DFT results

Compound; Symmetry; Case; Theory; Remark; Ballistic conductance per width (Fermi level shifted by -0.2 eV) [G₀/nm]; Ballistic conductance per width (Fermi level shifted by -0.1 eV) [G₀/nm]; Ballistic conductance per width (Fermi level shifted by +0.1 eV) [G₀/nm]; Ballistic conductance per width (Fermi level shifted by +0.2 eV) [G₀/nm]
titanium disilicide; #63; free-standing 4.28 nm thick (010) film, 31-atomic-layer slab, both surfaces Si-terminated, unrelaxed spacing of 1.99 Å to the subsurface Ti layer, T = 300 K, transport along [100]; PBEsol on rescaled r2SCAN geometries; not checked against measurements; 23.7; 22.6; 19.2; 19.3